## Σ51 (117)[1-10] symmetric tilt grain boundary in rock-salt TiN
LAK + Landauer transport results
remark: the same calculation in r2SCAN missed its lab check on pure metals' clean boundaries
RA product: 1.82 fΩ m²
⟨R⟩, average electron reflection probability: 67.9 %
ballistic Landauer conductance per unit area: 0.3738 ×10¹⁵ S/m²

## Σ29 (423)[11-2] symmetric tilt grain boundary in fcc Ag
LAK + Landauer transport results
remark: the same calculation in r2SCAN missed its lab check
RA product: 0.220 fΩ m²
⟨R⟩, average electron reflection probability: 16.2 %
ballistic Landauer conductance per unit area: 0.7342 ×10¹⁵ S/m²